DFT results

[LAK on r²SCAN geometries] low-density amorphous InGaZnO4 (4.75 g/cm³), O atom (bonded to 1 In, 1 Ga and 1 Zn; 3.53 Å from the defect) at interstitial H (charge -1; as a hydroxyl; nearest metals Zn at 2.6 Å, Zn at 2.6 Å, In at 2.7 Å, Ga at 2.8 Å and Ga at 3.1 Å) (remark: such values missed their lab check; a learned potential made the glass; metals trap two of the electrons, and in HSE06 such forms are almost never as stable as charge +1; the sign means little, as η is near 1): ¹⁷O C_Q = -4.30 MHz
[DFT (r2SCAN)] a-In–Ga–Zn–O with cation ratio In:Ga:Zn = 4:2:3, O atom (bonded to 3 In and 1 Zn; 3.14 Å from the defect) at an O vacancy holding two H (charge +2; as one H on metal and a hydroxyl; the missing O was bonded to 3 In; nearest metals In at 2.0 Å, In at 2.2 Å, In at 2.2 Å, Ga at 3.0 Å and Zn at 3.1 Å) (remark: such values missed their lab check; a learned potential made the glass): ¹⁷O C_Q = -3.83 MHz, quadrupolar asymmetry parameter η_Q = 0.54
[DFT (r2SCAN)] amorphous In-Ga-Zn oxide (In:Ga:Zn = 1:1:4), O atom (bonded to 2 Ga and 1 Zn; 3.11 Å from the defect) at interstitial H (charge -1; as H on metal; nearest metals Zn at 1.6 Å, Zn at 1.8 Å, In at 2.9 Å, Zn at 3.0 Å and In at 3.3 Å) (remark: such values missed their lab check; a learned potential made the glass; usually not the lowest form at this charge): ¹⁷O C_Q = 4.79 MHz, quadrupolar asymmetry parameter η_Q = 0.07
[HSE06 on r²SCAN geometries] amorphous In-Ga-Zn oxide (In:Ga:Zn = 3:1:2), O atom (bonded to 3 In; 3.53 Å from the defect) at an O vacancy (charge 0; the missing O was bonded to 1 In, 1 Ga and 2 Zn; nearest metals Ga at 1.8 Å, Zn at 1.9 Å, Zn at 2.4 Å, In at 2.5 Å and In at 3.4 Å) (remark: such values missed their lab check; a learned potential made the glass): ¹⁷O C_Q = 4.96 MHz